Simulation summary

PBEsol predicts that Ir2NiRu5Cu4 (Cm) has a density of 13.01 g/cm³, a mean distance to the nearest neighbour of 2.573 Å, a lattice constant a of 9.163 Å, a lattice constant b of 5.252 Å, a lattice constant c of 6.379 Å and a β of the conventional cell of 90.26 °.